Computed values

At the HSE06+SOC level, the GaSb/Al0.0625Ga0.9375P0.125Sb0.875 interface on GaSb(001) shows an Ec(second layer) - Ec(first layer) of -0.0637 eV, an Ev(first layer) - Ev(second layer) of 0.0389 eV, a calculated energy gap of the first layer of 0.589 eV and a calculated energy gap of the second layer of 0.564 eV.
At the r2SCAN+rVV10 level, Pnna BiTaO4(110) on Pmc21 AlGaN2(010) [wurtzite (10-10)], fit 2 shows a work of separation of 1.55 J/m², a d_min (film–substrate) of 1.88 angstrom and an interface dipole potential of -0.183 eV.
According to r2SCAN+rVV10, the zinc-blende ZnTe (110)/tetragonal CuAlSe2 (101) interface has a work of separation of 0.489 J/m², a d_min (film–substrate) of 2.45 angstrom and an interface dipole potential of -0.154 eV.
At the r2SCAN+rVV10 level, the hexagonal YCuO2 (11-22)/cubic InAs (100) interface shows a work of separation of 0.947 J/m², a d_min (film–substrate) of 2.15 angstrom and an interface dipole potential of -0.766 eV.
At the r2SCAN+rVV10 with HSE06 band edges level, an orthorhombic Ir2Si (001) contact to tetragonal ZnCN2 (110) (remark: this method failed a lab check: a barrier's change between two metals on one substrate) shows an Ec − EF at the interface of 2.80 eV and an EF − Ev at the interface of 2.12 eV.
At the r2SCAN+rVV10 level, the palmierite-type Sr3V2O8 (0001)/hexagonal BaNiO3 (10-10) interface shows a work of separation of 1.14 J/m², a d_min (film–substrate) of 2.55 angstrom and an interface dipole potential of 0.154 eV.
At the r2SCAN+rVV10 level, the cubic VN (100)/tetragonal Bi2OS2 (001) interface (remark: this method failed a lab check: work of separation) shows a work of separation of 0.893 J/m².
At the r2SCAN with HSE06 band edges level, NiGe on GaAs(110) (remark: this method failed a lab check: a barrier's change between two contacts on one III–V crystal; this method failed a lab check: a barrier's change between two nitrides or other such compounds on Si or Ge) shows an Ec − EF at the interface of 0.668 eV and an EF − Ev at the interface of 0.557 eV.
According to r2SCAN+rVV10, the body-centered tetragonal In (101)/cubic RbMnF3 (111) interface has a d_min (film–substrate) of 2.25 angstrom and an interface dipole potential of -0.698 eV.
At the r2SCAN+rVV10 with HSE06 band edges level, Pbcn MgTe2O5(110) on P42/mnm TiO2(110) shows an Ev(film) - Ev(substrate) of 1.21 eV and an Ec(film) - Ec(substrate) of 1.11 eV.
According to r2SCAN+rVV10, the cubic La2Hf2O7 (110)/cubic KMgF3 (110) interface has a work of separation of 0.738 J/m², a d_min (film–substrate) of 2.00 angstrom and an interface dipole potential of -0.238 eV.
At the r2SCAN+rVV10 with HSE06 band edges level, cubic ZnSe (110)/2H-AgAlO2 (10-10) shows an Ev(film) - Ev(substrate) of 0.879 eV and an Ec(film) - Ec(substrate) of 0.344 eV.
According to HSE06+SOC, the Si0.6875Ge0.25Sn0.0625/Si1−xSnx (x = 0.125) interface on Ge(001) has an Ec(second layer) - Ec(first layer) of -0.0657 eV, an Ev(first layer) - Ev(second layer) of 0.0327 eV and a calculated energy gap of the first layer of 0.667 eV.
At the r2SCAN+rVV10 level, BL HfNBr (SG #59) shows a work of separation of 0.228 J/m², a ks of 16.3 GPa/nm and a vertical gap between the layers' outermost atomic centres of 2.79 angstrom.
At the r2SCAN+rVV10 level, the hexagonal MoC (10-10)/half-Heusler TaRuSb (110) interface (remark: this method failed a lab check: work of separation) shows a work of separation of 4.04 J/m².
At the r2SCAN+rVV10 level, the cubic Rb2Se (111)/cubic SrN2O6 (111) interface shows a work of separation of 0.173 J/m², a d_min (film–substrate) of 3.01 angstrom and an interface dipole potential of -1.95 eV.